DFT results

| formula | system | method | remark | core-level W 4f7/2 binding energy (from the Fermi level, calibrated to one measured line) [eV] | core-level W 4f7/2 binding-energy shift (relative to the substrate's own line) [eV] |
|---|---|---|---|---|---|
| bare W(110) surface | surface W atom (bonded to 10 W, and to C of the adsorbate; level with the adsorbate-free surface's top heavy atom; one of 2 alike) beside intact adsorbed benzaldehyde, coverage 0.88 per nm² | PBEsol ΔSCF on r²SCAN+rVV10 geometries | its lab check passed, but had no case like this | 31.22 | -0.17 |